## FeNi2Zn (I4/mmm)
DFT-r2SCAN results
interband contribution to ε_2 at 3 eV: 12
interband contribution to ε_2 at 5 eV: 6.3

## Ge3Sr2Zn5 (P4mm, tetragonal)
DFT-r2SCAN results
Zn 3d orbital occupancy per atom: 10
occupied Zn 3d band center relative to the Fermi level: -7.60 eV
Ge 4s orbital occupancy per atom: 1.7
occupied Ge 4s band center relative to the Fermi level: -8.76 eV
Ge 4p orbital occupancy per atom: 4.0
occupied Ge 4p band center relative to the Fermi level: -2.85 eV